DFT results

Calculations on the (01-12) surface of LiSr3RuO6 (R-3c) (ending in half a plane of LiSr over O, from the bulk band edges) with HSE yield a conduction band minimum below the vacuum level of 1.08 eV.

Calculations on the (101) facet of orthorhombic DyAuAl (Pnma, #62) (terminated by Dy₂Au over Al) with r²SCAN yield a Dy surface-atom displacement along the outward normal, referenced to the slab center of -0.12 Å and an Au surface-atom displacement along the outward normal, referenced to the slab center of -0.34 Å.

With HSE, we obtain for the (001) facet of bonaccordite (Ni₂FeO₂(BO₃)) (terminated by half a layer of Ni₃O₄ over NiFe₂O₆B₂, from the bulk band edges) a valence band maximum below the vacuum level of 6.53 eV.

Calculations on Sn on Mg's site in MgBeSn2As4 (I-4) with r2SCAN+rVV10 with HSE06 band edges (remark: further charges may be stable) yield an unpaired-electron count n_unp at a net charge of +2 of 0.00 and an unpaired-electron count n_unp at a net charge of +1 of 1.

With r²SCAN, we obtain for the (001) surface of La5Ir2O12 (C2/m) (ending in half a plane of Ir over 2 O) a magnetic moment within the atomic spheres of the uppermost Ir atoms of 1.11 μ_B.

Calculations on the (010) facet of monoclinic Li₂ZnSnSe₄ (Pc, #7) (terminated by LiZnSe₂ over LiSnSe₂, from the bulk band edges) with r²SCAN yield a conduction band minimum below the vacuum level of 4.13 eV.

With HSE, we obtain for the (001) facet of monoclinic Rb₂Gd₄Cu₄S₉ (C2/m, #12) (terminated by RbCuS over S, from the bulk band edges) a conduction band minimum below the vacuum level of 2.69 eV.

With r2SCAN+rVV10, we obtain for monoclinic BiHgO₂Cl (P2₁/m, #11) an atomic volume of 19.2 Å³ per atom.

With r²SCAN, we obtain for the (100) facet of orthorhombic Zr₄GaN₂ (Cmcm, #63) (terminated by Zr₄GaN₂ over Zr₄GaN₂) an electron work function of 3.18 eV.

With r2SCAN with HSE06 band edges, we obtain for a vacancy on the Li sublattice in tetragonal Na₂Li(NH₂)₃ (P4₂/m, #84) (in equilibrium with the host's decomposition products) (remark: further charges may be stable) a formation energy ΔE_f with the Fermi level at the center of the bandgap of 1.73 eV.

With r2SCAN+rVV10 with HSE06 band edges, we obtain for interstitial H in GaAlSb2 (R3m) (in the growth that favours it most) a formation energy ΔE_f with the Fermi level at the center of the bandgap of 1.82 eV.

With r²SCAN, we obtain for Y2Si2O7 (P21/m) a shortest Si–O bond length of 1.61 Å and a shortest Y–O bond length of 2.21 Å.